Computed values

MACE-MPA-0 (machine-learned potential) predicts that orthorhombic AlGe<sub>2</sub>Sn (space group Pmm2) has a lowest zone-center optical phonon frequency (negative if imaginary) of 36.75 cm^-1. MS2 gives orthorhombic GeO<sub>2</sub>S<sub>2</sub>Sn (space group Cmmm) (remark: doubtful) a D(E) averaged from about 0.2 eV below to about 0.2 eV above E<sub>F</sub> of 0.072 states/eV per atom. PBE gives orthorhombic AsBaIPb (space group Pmm2) a lowest zone-center optical phonon frequency (negative if imaginary) of -25.12 cm^-1. PBE predicts that cubic BFe<sub>3</sub>Ga (space group Pm-3m) (spins ferromagnetic) has a D(E) averaged from about 0.4 eV below to about 0.4 eV above E<sub>F</sub> of 0.916 states/eV per atom, a spin polarisation near the Fermi level of -49.17 % and a maximum atom-resolved spin moment of 1.625 Bohr magnetons.